Computed values

Calculations on a surface Hf atom (bonded to 6 O, and to N of the adsorbate; 1.1 Å below the adsorbate-free surface's top heavy atom) beside reacted Sn(NMe2)4 (turned into C8H25N4Sn (with H from the slab, on Hf and O)) on HfO2(001) (monoclinic, hydroxylated, bridging OH at 7.6 nm⁻²) (adsorbed at a surface density of 0.95 × 10¹⁴ per cm²) with r²SCAN+rVV10 (remark: other products may be lower) yield a shortest bond length Hf-O of 2.03 Å, a longest bond length Hf-O of 2.23 Å and a bond length Hf-N (to the adsorbate) of 2.44 Å.